We ran HSE06-D3(BJ)//r²SCAN+rVV10 on the reaction O-H* + Hf(NMe2)4 → O-Hf(NMe2)3* + HNMe2 (Hf(NMe2)4 = tetrakis(dimethylamido)hafnium) at a full inhibitor layer of acetic acid (bound by AcOH + OH* → C2H3O2* + H2O; 0.7 per nm²) on methyl-terminated amorphous SiO2 with residual OH (2.8 Si-CH3 and 1.4 OH per nm²), a model of SiOCH (1.45 nm² cell) (remark: not checked against measurements; one patch of a glass that a learned potential made; the slab may have a lower form) and found that its reaction energy from the separated reactants to the adsorbed products is -1.58 eV and its energy of the separated products relative to the separated reactants is -0.94 eV.
We ran optB88-vdW//rev-vdW-DF2 on the reaction RuCp2* → Ru(Cp)* + (Cp)* on Ru(0001) precovered with 1.9 (Cp) per nm² (1.59 nm² cell) (remark: the same calculation in rev-vdW-DF2 missed its lab check on clean surfaces' barriers; DFT didn't follow the whole path; it binds differently on the clean surface; the clean surface's value is doubtful) and found that its ETS(covered) − ETS(clean), both relative to the gas phase is 0.61 eV.
When Co/Si-terminated CoSi(100) with one Co atom 3.0 Å below the surface replaced by Hf is calculated with BEEF-vdW on rescaled rev-vdW-DF2 geometries (remark: the same calculation in rev-vdW-DF2 missed its lab check on pure metals), the segregation energy relative to the equivalent site 4.3 Å below the surface (negative if this site is favored) is -0.92 eV.
We ran one-shot HSE06 on r²SCAN+rVV10 orbitals and geometries on a vacuum-separated ZrO2 (111) slab containing 5 cation layers and constructed from the monoclinic structure (space group P21/c) (with 6 H2O taken up on each face per 49 Å² cell) (remark: not checked against measurements; some molecules are loosely bound and turn easily; sensitive to the arrangement of H; the k-mesh can miss a band edge) and found that its average ionization potential of the two surfaces is 6.95 eV, its χ (mean of both faces) is 1.40 eV and its calculated band gap (counting any surface states) is 5.56 eV.
We ran PBEsol on HSE06 geometries on In on Hf's site next to a vacancy of O in monoclinic HfO2 [P21/c] (charge -2, spin 1/2, on the O site with 3 Hf at a mean 2.08 Å, about C1 symmetry, nucleus: Hf with 6 O at 2.10 to 2.24 Å, with the most spin) (remark: hardly checked against measurements for such a metal; the orbital term is left out, and may be large; the isotropic part lacks core polarization) and found that its Hf-177 isotropic HFCC is -10.2 MHz and its ¹⁷⁷Hf anisotropic hyperfine parameter b (A∥ = a + 2b) is 7.57 MHz.
When decomposition of adsorbed TiH(NH) to adsorbed TiH and adsorbed NH on N/Ti-terminated TiN(100) is calculated with r²SCAN+rVV10//rev-vdW-DF2 (remark: this method puts whole depositions too far uphill), the reaction energy with each species adsorbed separately is 2.30 eV.
We ran r²SCAN+rVV10//rev-vdW-DF2 on the sublimation Al2(C4H10NO)2(Me)4(s) → Al2(C4H10NO)2(Me)4(g) (C4H10NO has SMILES CNCCC[O-]) (molecular crystal, space group P21/c, 2 formula units per primitive cell) (remark: the same calculation in rev-vdW-DF2 missed its lab check on differences between like compounds) and found that its ΔE_sub (static, no vibrations) is 140.6 kJ mol⁻¹ and its molar enthalpy of sublimation at T = 298 K is 134.9 kJ mol⁻¹.
We ran r2SCAN on an O atom (bonded to 2 In and 2 Zn; 3.42 Å from the defect) at interstitial H (charge +1; as a hydroxyl; nearest metals Ga at 2.3 Å, Ga at 2.5 Å, In at 3.2 Å, Ga at 3.4 Å and In at 3.5 Å) in InGaZnO4 (amorphous, quench rate = 270 K/ps) (remark: not checked against measurements; a learned potential made the glass; includes a lasting rearrangement of the glass; without the cell's charged background, about 0.2 eV higher per unit of positive charge; with the core hole its sign may differ) and found that its O 1s binding energy shift without final-state effects, relative to the O average in the defect-free film is 0.38 eV and its O 1s binding energy shift without final-state effects, relative to the same atom in the absence of the defect is 0.23 eV.
When thermal molybdenum ALD on Mo(321) with allyl(cyclopentadienyl)molybdenum dicarbonyl followed by H2 (doses: 10 Pa for 2 s then 100 Pa for 10 s, with 5 s purges) is calculated with a mean-field microkinetic model on r²SCAN+rVV10//rev-vdW-DF2 (worse than guessing on published processes) (remark: this model missed its lab check; every site acts as a step edge in the model; the precursor already loosens a ligand as it lands; the model has no sink for the precursor's carbon, so any that stays limits growth; saturation is unsure, as dense layers rebuild the surface; no growth of Mo, with solid C favoured; that may be false, as this functional puts deposition too far uphill), the net per-cycle Mo growth at 200 °C is 0.024 atoms/nm², the net per-cycle Mo growth at 300 °C is 0.045 atoms/nm² and the net per-cycle Mo growth at 400 °C is 0.055 atoms/nm².
We ran HSE06 (partly with r²SCAN force constants) + T-matrix and Boltzmann transport on the point defect K_Si in zinc-blende SiC (charge +1, 2 unpaired electrons, no free-carrier scattering, 1e20 defects/cm³) (remark: the same calculation in r2SCAN missed its lab check on dopants that give free carriers; the defect's scattering is probably a little low; leaves out scattering by the defect's spin or reorientation; may not be converged in the phonon mesh) and found that its κL (300 K, boundary MFP 20 nm) is 29.6 W/m-K, its κL (300 K, boundary MFP 100 nm) is 63.2 W/m-K and its κL (300 K, boundary MFP 1000 nm) is 102 W/m-K.
When the reaction CHC* → CH* + C* on Si-terminated C54-TiSi2(111) is calculated with harmonic transition-state theory on optB88-vdW//rev-vdW-DF2 (remark: the same calculation in rev-vdW-DF2 missed its lab check on barriers; the surface itself rearranges), the log10 of the forward rate coefficient in s⁻¹ at 200 °C is 5.5, the log10 of the forward rate coefficient in s⁻¹ at 300 °C is 6.9, the log10 of the forward rate coefficient in s⁻¹ at 400 °C is 7.8 and the base-10 logarithm of the per-site reverse rate constant in s⁻¹ at 300 °C and unit coverages is 3.7.
We ran HSE06 on the point defect Sb_N in β-Si3N4 [P6_3/m] (charge -1, spin 1/2, on the N site with 3 Si at a mean 1.74 Å, about Cs symmetry, nucleus: N with 3 Si at 1.76 to 1.77 Å, 2.36 Å from the atom with the most spin) (remark: this charge is never the stable one) and found that its ¹⁴N isotropic hyperfine coupling constant is 5.76 MHz, its ¹⁴N dipolar HFCC A_dip (A∥ = A_iso + 2A_dip) is 1.54 MHz, its ¹⁴N quadrupole coupling constant e²qQ/h is -1.55 MHz, its asymmetry of the EFG tensor is 0.22, its N↑ − N↓ in the atom's Voronoi cell is 0.042 electrons and its local s-channel spin population (PAW-sphere projection) is 0.002 electrons.
We ran RPBE//rev-vdW-DF2 on the transfer of CH3C(O)CHC(CH2)O from adsorbed Ni(CH3C(O)CHC(CH2)O) onto the Si-terminated NiSi2(111) surface leaving Ni as an adatom (remark: the saddle has no imaginary mode on a rigid slab; the surface itself rearranges; the barrier may be too low, as DFT didn't follow the whole path; an earlier saddle may be higher) and found that its activation barrier relative to the adsorbed reactant is 0.95 eV.
We ran harmonic transition-state theory on rev-vdW-DF2 on the CH3CH2CH3* → CH3CH2CH2* + H* step on ruthenium/silicon-terminated CsCl-type RuSi(110) (remark: this method missed its lab check on barriers) and found that its log10 of the forward rate coefficient in s⁻¹ at 200 °C is 1.7, its log10 of the forward rate coefficient in s⁻¹ at 300 °C is 3.4, its log10 of the forward rate coefficient in s⁻¹ at 400 °C is 4.7, its base-10 logarithm of the per-site reverse rate constant in s⁻¹ at 300 °C and unit coverages is 8.3 and its log₁₀ of the surface reaction probability per collision from the gas phase at 300 °C is -8.8.
We ran HSE06 + Boltzmann transport with a constant mean free path on TiAs [P63/mmc] (r2SCAN structure) (remark: the same calculation in r2SCAN missed its lab check) and found that its apparent charge-carrier density from the modulus of the mean Hall constant at 295 K is 2.28 ×10²² cm⁻³ and its Hall mobility at 295 K normalized to a 1 nm mean free path is 1.07 cm²/(V s).
We ran PBE0-D3(BJ)//ωB97X-D3(BJ) on the F⁻ + ZrCl⁺ ion-pair channel of gas-phase ZrFCl under electron impact (remark: not checked against measurements) and found that its thermochemical threshold at 0 K is 10.06 eV.